First-principles data

[r2SCAN+rVV10] orthorhombic RbFe2Te3 (space group Cmcm): electron effective mass m* = 2.40 m_e
[r2SCAN+U] orthorhombic CsVOF3 (space group Pbam): electron effective mass m* = 10.00 m_e